Simulation summary

Within HSE06, a neutral Zn-on-Hg antisite in ordered Hg$_{0.25}$Zn$_{0.75}$S$_{0.25}$Te$_{0.75}$ (Amm2, No. 38) (32 atoms per supercell, pure elements as reference) is found to have a defect formation energy of -0.8 eV.
Within LDA, a neutral Pb-on-Zr antisite (7-fold site) in Zr$_{5}$Pb$_{3}$As (P6$_{3}$/mcm, No. 193) (36 atoms per supercell, pure elements as reference) (remark: doubtful: it includes the strain energy of another functional's geometry) is found to have a defect formation energy of 2.6 eV.
Within MACE-MPA-0 (machine-learned potential), a neutral S-on-Se antisite (site 4 of 4) in W3VS4Se4 (Cm) (24-atom cell, from the pure elements) (remark: doubtful: it includes the strain energy of another functional's geometry) is found to have a defect formation energy of -0.4 eV.
Within MACE-MPA-0 (machine-learned potential), a neutral missing Br atom (2-fold site) in K$_{2}$RuBr$_{6}$ (C2/m, No. 12) (36 atoms per supercell, pure elements as reference) is found to have a defect formation energy of 1.2 eV.
A neutral missing N atom (next to 2 In and 4 Sc) in YSc$_{4}$In$_{3}$N$_{8}$ (C2/m, No. 12) (32 atoms per supercell, pure elements as reference) was studied in PBEsol, where its defect formation energy equals 2.6 eV.
Within HSE06, a neutral missing Ta atom (site 5 of 7) in ordered Ta$_{0.8125}$Nb$_{0.1875}$ (Amm2, No. 38) (in the niobium-rich limit, using a cell of 32 atoms) (remark: doubtful: it includes the strain energy of another functional's geometry) is found to have a defect formation energy of 2.8 eV.
Within PBEsol, a neutral Cr-on-Au antisite (site 2 of 3) in CrAu$_{3}$ (I4/mmm, No. 139) (in the chromium-rich limit, using a cell of 32 atoms) is found to have a defect formation energy of 0.9 eV.
Within PBEsol, a neutral missing In atom (site 2 of 2) in ordered Cs$_{0.5}$Rb$_{0.5}$InO (Cm, No. 8) (36 atoms per supercell, pure elements as reference) is found to have a defect formation energy of 1.2 eV.
Within r²SCAN, a neutral Ca-on-Pt antisite (site 1 of 2) in CaPt$_{2}$ (P6$_{3}$/mmc, No. 194) (in the platinum-rich limit, using a cell of 36 atoms) is found to have a defect formation energy of 3.4 eV.
A neutral missing O atom (site 3 of 4) in MgZrGe$_{2}$O$_{7}$ (C2, No. 5) (33 atoms per supercell, pure elements as reference) was studied in PBEsol, where its defect formation energy equals 2.9 eV.
A neutral Rh-on-Au antisite (site 2 of 2) in YRhAu$_{2}$ (I$\bar{4}$m2, No. 119) (32 atoms per supercell, pure elements as reference) was studied in SevenNet-0 (machine-learned potential), where its defect formation energy equals 0.3 eV.
Within MS0, a neutral missing Ir atom (next to 10 Ir and 2 Nb) in NbIr$_{8}$ (I4/mmm, No. 139) (in the niobium-rich limit, using a cell of 27 atoms) (remark: doubtful: it includes the strain energy of another functional's geometry) is found to have a defect formation energy of 2.3 eV.
Within rev-vdW-DF2, a neutral S-on-Se antisite (site 2 of 2) in a sheet of Zr$_{3}$S$_{2}$Se$_{4}$ (27 atoms per supercell, pure elements as reference) (remark: doubtful: it includes the strain energy of another functional's geometry) is found to have a defect formation energy of -0.5 eV.
Within r²SCAN, a neutral missing Ti atom in MgHfTi$_{2}$C (P4/mmm, No. 123) (30 atoms per supercell, pure elements as reference) is found to have a defect formation energy of 3.5 eV.
A neutral B interstitial in ScPtGa (P$\bar{6}$m2, No. 187) (36 atoms per supercell, pure elements as reference) was studied in r²SCAN (remark: doubtful: the cells may differ in a second way, such as a distortion that only some of them made, so their differences needn't come from the stated change), where its defect formation energy equals -0.1 eV.
Within PET-OMat-S (machine-learned potential), a neutral Ca-on-Sr antisite in SrCa$_{2}$LaIr (P4/mmm, No. 123) (30 atoms per supercell, pure elements as reference) is found to have a defect formation energy of 0.0 eV.